Simulation summary

At the PBE0-D3(BJ)//ωB97X-D3(BJ) level, gaseous AsI3 (name: arsenic triiodide) (remark: not checked against measurements; probably a little low, as the bonds to iodine come out too short) shows an E(neutral) − E(anion) with both at the neutral equilibrium geometry of 1.33 eV and a vertical detachment energy (VDE) of the anion of 3.27 eV.

At the r2SCAN-D4/SMD//B3LYP-D4 level, the wet-etch reaction in which aqueous F⁻ breaks the Si-Si bond of silicon modeled as a SiH2F-SiH3 cluster (extra explicit waters: 3, etchant: 1 M, mechanism: associative, path: alternative to the lowest found) (remark: this method missed its lab check; rough, as a constrained structure stands in for a saddle) shows a largest free energy barrier at 25 °C measured from the reactants or any preceding minimum of 66.5 kJ mol⁻¹.

According to rev-vdW-DF2, the reaction cyclo[CH2CH2CHCHCH]* → CpH* + H* on Al/Rh-terminated RhAl(110) (remark: this method missed its lab check) has a reaction barrier measured from the adsorbed reactant of 0.74 eV.

According to r2SCAN with semicore states, an O atom (bonded to 1 Ga and 2 Zn at 1.79 to 1.91 Å) in amorphous Ga-Zn oxide (Ga:Zn = 1:5) (defect-free, quenched sample 1) (remark: such values missed their lab check; a learned potential made the glass) has a nuclear quadrupole coupling constant C_Q of ¹⁷O of 3.56 MHz.

At the LDA level, wurtzite-type GaN with calcium substituted on 12.5% and silicon on 12.5% of the cation sites (stress-free, Ga36Ca6Si6N48 SQS supercell, one configuration, monodomain) (remark: not checked against measurements) shows an e33 piezoelectric coefficient of 0.92 C/m², an e31 piezoelectric coefficient of -0.40 C/m², an e15 piezoelectric coefficient of -0.35 C/m² and an effective thin-film piezoelectric coefficient e31,f of -0.71 C/m².

According to ωB97M(2)//PBE0-D3(BJ), the gas-phase reaction BHCl2 → BCl + HCl (remark: the same calculation in ωB97M-V missed its lab check on main-group barriers) has a transition-state enthalpy relative to reactants at 298 K, one step of 367.2 kJ mol⁻¹.

According to CCSD(T)//ωB97X-D3(BJ), the gas-phase dissociation SnF(NH2) → Sn(NH2) + F (remark: not checked against measurements) has a 0 K bond dissociation energy of 5.26 eV.

At the rev-vdW-DF2//r2SCAN+rVV10 level, thiophene adsorbed on bare monoclinic WO3(001) (intact molecule, surface coverage 0.92 nm^-2) (remark: not checked against measurements) shows an E_slab+ads − E_slab − E_ads,free of -0.65 eV.

At the optB88-vdW//rev-vdW-DF2 level, SiH3SiH adsorbed on Si-terminated hexagonal MoSi2(10-11) (remark: the same calculation in rev-vdW-DF2 missed its lab check; the surface itself rearranges; some starts fell apart, so it may be short-lived) shows a formation energy referenced to gas-phase SiH4 and H2 of -0.91 eV.

According to HSE06 on r2SCAN geometries, an H atom (neighbours In at 1.84 Å (which has 5 O), In at 2.23 Å (5 O); nearest O at 2.63 and 2.82 Å) at an O vacancy holding one H (charge -1; as H on metal; the missing O was bonded to 2 In and 2 Zn; nearest metals In at 2.2 Å, In at 2.2 Å, Zn at 2.5 Å, Zn at 2.9 Å and Zn at 3.0 Å) in amorphous In-Ga-Zn oxide (In:Ga:Zn = 2:1:2) (remark: such values missed their lab check, which had only other elements; a learned potential made the glass; it may ionize in a larger cell; metals trap two of the electrons, and in HSE06 such forms are almost never as stable as charge +1; includes a lasting rearrangement of the glass) has a ²H C_Q of 0.035 MHz and a η (EFG) of 0.72.

At the ωB97M-V//r2SCAN+rVV10 with a CCSD(T) cluster correction level, the reaction O-Si(SiCl3)Cl2* + H2O → O-Si(SiCl3)Cl(OH)* + HCl (co-reactant's ligand exchange; following O-H* + Si2Cl6 → O-Si(SiCl3)Cl2* + HCl; the grafted Si is bonded to one O of the surface; SiCl3 = trichlorosilyl) on OH-terminated amorphous SiO2 (4.1 OH/nm²) (A = 1.45 nm² per surface cell) (remark: not checked against measurements; one patch of a glass that a learned potential made) shows an E_ads before reaction (negative = bound) of -0.49 eV, a net reaction energy including product desorption, from separated reactants to separated products of -0.28 eV, a reaction energy from separated reactants to adsorbed products, before desorption of -0.48 eV and a desorption energy E_des (gaseous product) of 0.20 eV.

At the ωB97M-V//ωB97X-D3(BJ) level, the gas-phase dissociative ionization e⁻ + HiPr-amd → iPr-amd + H⁺ + 2 e⁻ (parent molecule: N,N'-diisopropylacetamidine) shows a thermodynamic threshold (T = 0 K) of 17.52 eV.